First-principles data

Formula, System, Theory, Remark, Result
Cl-terminated Ge(111) (one Cl per surface Ge atom), "etch step (*Ge)3GeCl + H2O(g) + H2O(g) → (*Ge)3Ge(OH) + HCl(g) + H2O(g) (H2O replacing Cl, with a second H2O as the proton's relay), simulation box with 1.25 nm² in-plane area", HSE06-D3(BJ)//r2SCAN+rVV10 with a ωB97M-V cluster correction, r2SCAN+rVV10 missed its lab check on barriers; a lower path may exist, "activation energy from the adsorbed state 0.92 eV; barrier height relative to the separated reactants 0.50 eV; activation energy of the reverse reaction starting from the adsorbed products 0.52 eV; ΔE_overall (maximum of later-state minus earlier-state energy, incl. desorption) 0.98 eV"
"amorphous multicomponent oxide with In, Ga and Zn cations in a mole ratio of 5:1:6", "O atom (bonded to 2 In and 2 Zn; 3.42 Å from the defect) at an O vacancy holding one H (charge -1; as H on metal; the missing O was bonded to 2 In and 2 Zn; nearest metals In at 1.6 Å, In at 1.9 Å, In at 2.5 Å, Zn at 2.5 Å and Zn at 2.8 Å)", r2SCAN, "not checked against measurements; a learned potential made the glass; it may ionize in a larger cell; metals trap two of the electrons, and in HSE06 such forms are almost never as stable as charge +1; includes a lasting rearrangement of the glass; without the cell's charged background, about 0.2 eV higher per unit of positive charge; with the core hole its sign may differ", "O 1s binding energy shift without final-state effects, relative to the O average in the defect-free film 0.10 eV; initial-state contribution to the O 1s binding energy shift, referenced to the same atom with no defect present -0.05 eV"